[r2SCAN] IrLa3O7(101) surface (Cmcm), terminated by O over O and O: average surface formation energy = 0.93 J m⁻², mean tensile surface stress averaged over in-plane directions = 0.7 N/m
[r2SCAN] AgAs2LaZn(10-12) surface (P3m1), terminated by As over Zn and, on the other side, terminated by As over Ag: average surface formation energy = 0.57 J m⁻², mean tensile surface stress averaged over in-plane directions = 0.1 N/m
[r2SCAN] CaO8Zn7(10-10) surface (P3m1), terminated by Zn2O over O and, on the other side, terminated by CaZnO2 over Zn2O2: average surface formation energy = 0.91 J m⁻², height of occupied surface states above the valence-band maximum (VBM) = 0.52 eV, mean tensile surface stress averaged over in-plane directions = -0.4 N/m
[r2SCAN] CaSc3(BO3)4 (R32), (01-12) surface, ending in O over O and CaScB2O2 and, on the other side, ending in O over 2 O: average surface formation energy = 0.96 J m⁻², mean tensile surface stress averaged over in-plane directions = 0.2 N/m
[r2SCAN] CaHf2Rh3 (P4/mmm), (100) surface, ending in 3 Rh over CaHf2 and, on the other side, ending in CaHf2 over 3 Rh: average surface formation energy = 2.14 J m⁻², mean tensile surface stress averaged over in-plane directions = -0.5 N/m
[r2SCAN] Ti6In2N (P4/mmm), (001) surface, ending in 2 Ti over TiIn and, on the other side, ending in TiIn over Ti2N: average surface formation energy = 1.68 J m⁻², mean tensile surface stress averaged over in-plane directions = 1.8 N/m
[r2SCAN+rVV10] BiIn2Sb(101) surface (I-42d), terminated by half a layer of In over Bi: average surface formation energy = 0.67 J m⁻², mean tensile surface stress averaged over in-plane directions = 0.9 N/m
[r2SCAN] G-phase Co16Si7Ta6(111) surface, terminated by 3 Ta over 3 Co and, on the other side, terminated by 3 Co over Co2Si4: average surface formation energy = 2.85 J m⁻², mean tensile surface stress averaged over in-plane directions = 1.3 N/m
[r2SCAN] AlHfNi(11-21) surface (P-62m), terminated by NiAl over Hf and, on the other side, terminated by 2 Ni over 2 Hf: average surface formation energy = 2.09 J m⁻², mean tensile surface stress averaged over in-plane directions = 1.8 N/m
[r2SCAN] CaIn(100) surface (Pm-3m), terminated by Ca over In and, on the other side, terminated by In over Ca: average surface formation energy = 0.91 J m⁻², mean tensile surface stress averaged over in-plane directions = 0.5 N/m
[r2SCAN] O15Sc16(10-14) surface (R-3m), terminated by Sc8O7 over Sc8O8 and, on the other side, terminated by Sc8O8 over Sc8O7: average surface formation energy = 1.11 J m⁻², mean tensile surface stress averaged over in-plane directions = 3.6 N/m
[r2SCAN] Ni2Rh3Sr(0001) surface (P6/mmm), terminated by 3 Rh over SrNi2 and, on the other side, terminated by SrNi2 over 3 Rh: average surface formation energy = 2.06 J m⁻², mean tensile surface stress averaged over in-plane directions = 1.3 N/m
[r2SCAN] ordered ZnSe0.875S0.125(100) surface (F-43m), terminated by half a layer of Zn over Se3S and, on the other side, terminated by half a layer of Zn over 4 Se: average surface formation energy = 0.61 J m⁻², mean tensile surface stress averaged over in-plane directions = -0.2 N/m
[r2SCAN+rVV10] AgCuZnSiTe4 (I-4), (001) surface, ending in Ag (out of AgCu) over 2 Te and, on the other side, ending in Cu (out of AgCu) over 2 Te: average surface formation energy = 0.46 J m⁻², mean tensile surface stress averaged over in-plane directions = 0.1 N/m
[r2SCAN] CoGaMnRh(100) surface (F-43m), terminated by CoRh over MnGa and, on the other side, terminated by MnGa over CoRh: average surface formation energy = 2.26 J m⁻², mean tensile surface stress averaged over in-plane directions = 2.3 N/m
[r2SCAN] Mn3Nd2S12Sb4(01-1) surface (P-1), terminated by S over Sb and, on the other side, terminated by S over S: average surface formation energy = 0.36 J m⁻², bulk CBM minus lowest unoccupied surface-state energy = 0.92 eV, mean tensile surface stress averaged over in-plane directions = 0.5 N/m
[r2SCAN] HfN4Ti4(110) surface (I4/m), terminated by Hf over TiN and, on the other side, terminated by TiN over TiN and TiN: average surface formation energy = 2.32 J m⁻², mean tensile surface stress averaged over in-plane directions = 2.5 N/m
[r2SCAN] Sc4TiN5 (I4/mmm), (001) surface, ending in ScN over TiN and, on the other side, ending in ScN over ScN, ScN and TiN: average surface formation energy = 1.34 J m⁻², mean tensile surface stress averaged over in-plane directions = 2.9 N/m
[r2SCAN] Sr3CaRhO6 (R-3c), (02-21) surface, ending in O over O, SrCaO (out of SrCaO2) and O and, on the other side, ending in O (out of SrCaO2) over Sr: average surface formation energy = 1.41 J m⁻², mean tensile surface stress averaged over in-plane directions = 0.1 N/m
[r2SCAN] CaIr2O6(0001) surface (P-31m), terminated by 3 O over 2 Ir and, on the other side, terminated by Ca over 3 O: average surface formation energy = 0.92 J m⁻², mean tensile surface stress averaged over in-plane directions = -3.3 N/m
[r2SCAN+rVV10] La6P2Se3Si(001) surface (C2/m), terminated by half a layer of P over La, Se, La and P and, on the other side, terminated by half a layer of P over La, Se, La and Si: average surface formation energy = 1.36 J m⁻², mean tensile surface stress averaged over in-plane directions = 0.2 N/m
[r2SCAN+rVV10] ordered CdTe0.5Se0.5(10-12) surface (P3m1), terminated by half a layer of Se over Cd: average surface formation energy = 0.58 J m⁻², height of occupied surface states above the valence-band maximum (VBM) = 0.51 eV, mean tensile surface stress averaged over in-plane directions = 0.2 N/m
[r2SCAN] CoCuLa2Mg4(102) surface (Amm2), terminated by half a layer of La over La and Mg and, on the other side, terminated by half a layer of La over Mg: average surface formation energy = 0.97 J m⁻², mean tensile surface stress averaged over in-plane directions = 0.4 N/m
[r2SCAN] CuSSc3(001) surface (Cmcm), terminated by ScCu over Sc and, on the other side, terminated by Sc over S: average surface formation energy = 1.34 J m⁻², mean tensile surface stress averaged over in-plane directions = 0.2 N/m